At the r2SCAN with HSE06 band edges level, interstitial sodium in cuprite (Cu2O) (remark: a lower state may be missing) shows a most positive stable charge state of 1 e and a lowest stable charge state q of 0.00 e.

At the ωB97M-V/SMD//B3LYP-D4 level, H3O⁺-mediated hydrolytic cleavage of the Si–Si bond in the silicon model cluster Si(SiH3)(OH)2-SiH3 in aqueous acid (3 additional explicit water molecules, 1 M etchant, direct pathway without adduct formation) (remark: this method missed its lab check; probably too high, as the hydronium must stay beside the bond) shows an electronic energy of the reactant complex relative to the isolated reactants of -34.2 kJ mol⁻¹, an electronic energy of the transition state relative to the separated reactants (Si-O forms, Si-Si breaks and 3 H transfers) of 69.4 kJ/mol and an electronic energy ΔE of the product complex referenced to the free reactants of -133.0 kJ mol⁻¹.